Computed values

| Compound | Symmetry | System | Functional | Net spin moment of the cell [μB] | Largest spin moment on one atom [μB] |
|---|---|---|---|---|---|
| ordered Mg0.5Zn0.5O | Pmn21 | Ag(Zn), 1 in 8 | DFT-LDA | 1 | 0.300 |